Task: estimate the HSE06 result for an O<sub>i</sub>-Mg<sub>Si</sub> pair in beta-Si<sub>3</sub>N<sub>4</sub> (charge -1, spin 1/2, about Cs symmetry, nucleus: Si with 4 N at 1.72 to 1.75 Å, 2.76 Å from the atom with the most spin) (remark: the isotropic part lacks core polarization).
Answer: ²⁹Si a<sub>iso</sub> 1.72 MHz and anisotropic part b of the silicon-29 hyperfine interaction (where A∥ = a + 2b) -0.57 MHz

Task: estimate the HSE06 result for an O<sub>i</sub>-Se<sub>Si</sub> pair in Si (charge +1, spin 1/2, about Cs symmetry, nucleus: Si with 4 Si at 2.35 to 2.37 Å, 5.82 Å from the atom with the most spin, mean of 2 alike) (remark: probably depends on the cell's size; the isotropic part lacks core polarization).
Answer: ²⁹Si a<sub>iso</sub> -18.1 MHz and anisotropic part b of the silicon-29 hyperfine interaction (where A∥ = a + 2b) -0.54 MHz

Task: estimate the DD-PBE0 on HSE06 geometries result for a C<sub>N</sub>-C<sub>N</sub> pair in sinoite (Si<sub>2</sub>N<sub>2</sub>O) (charge -1, spin 1/2, about C1 symmetry, nucleus: Si with 1 O at 1.63 Å, 2 N at 1.73 to 1.74 Å and 1 C at 1.78 Å, 1.78 Å from the atom with the most spin) (remark: the isotropic part lacks core polarization).
Answer: ²⁹Si a<sub>iso</sub> 32.6 MHz and anisotropic part b of the silicon-29 hyperfine interaction (where A∥ = a + 2b) -1.57 MHz

Task: estimate the HSE06 result for a Zr<sub>Si</sub>-S<sub>O</sub> pair in low quartz (SiO<sub>2</sub>) (charge -1, spin 1/2, about C1 symmetry, nucleus: Si with 4 O at 1.60 to 1.62 Å, 5.05 Å from the atom with the most spin) (remark: the isotropic part lacks core polarization).
Answer: ²⁹Si a<sub>iso</sub> -11.4 MHz and anisotropic part b of the silicon-29 hyperfine interaction (where A∥ = a + 2b) -0.53 MHz

Q: What does HSE06 give for F on O's site next to La on Hf's site in HfSiO4 (I41/amd) (charge -1, spin 1/2, about Cs symmetry, nucleus: Si with 3 O at 1.64 to 1.65 Å and 1 F at 1.85 Å, with the most spin) (remark: this charge is never the stable one; the isotropic part lacks core polarization)?
A: The ²⁹Si a<sub>iso</sub> is -621 MHz and the anisotropic part b of the silicon-29 hyperfine interaction (where A∥ = a + 2b) is -39.1 MHz.

Q: What does PBEsol on HSE06 geometries give for a pair made of vanadium replacing Si and S replacing C in 4H-SiC (P6<sub>3</sub>mc, No. 186) (4H polytype, charge +1, spin 1, on the quasi-cubic site of C and the quasi-cubic site of Si, about C3v symmetry, nucleus: Si with 4 C at 1.84 to 1.90 Å, 3.16 Å from the atom with the most spin, mean of 6 alike) (remark: the isotropic part lacks core polarization)?
A: The ²⁹Si a<sub>iso</sub> is -6.34 MHz and the anisotropic part b of the silicon-29 hyperfine interaction (where A∥ = a + 2b) is -0.51 MHz.

Q: What does PBEsol on HSE06 geometries give for Hg on Si's site in zinc-blende SiGe (F-43m) (an ordered alloy, charge 0, spin 1, about C3v symmetry, nucleus: Si with 4 Ge at 2.36 to 2.41 Å, 2.36 Å from the atom with the most spin, mean of 3 alike) (remark: the ground state is unsure; the isotropic part lacks core polarization)?
A: The ²⁹Si a<sub>iso</sub> is 1.90 MHz and the anisotropic part b of the silicon-29 hyperfine interaction (where A∥ = a + 2b) is -0.57 MHz.